Computed values

Compound; System; Method; Remark; Energy relative to the polar form [meV per 10-atom cell]
a CuInP2S6-type monolayer of CuInP2S6; at -1% biaxial strain, in a form with no polar shift, on the polar form's lattice; LDA; not checked against measurements; 185.82